According to r²SCAN, potassium tetrathiophosphate (space group Pnma) has a shear modulus of elasticity of 11 GPa and an E-modulus of 27 GPa.
At the r²SCAN level, Zr2FeGa8 (space group P4/mmm) shows a bulk modulus K of 103 GPa.
According to r²SCAN, Sr3SnO4 (strontium tin oxide) (space group Pmn2_1) has an O vacancy formation energy E_vac at the surface of 4.90 eV.
At the r2SCAN+rVV10 level, α-trigermanium tetranitride(21-30) (remark: may be polar) shows a surface energy σ of 2.36 J/m2.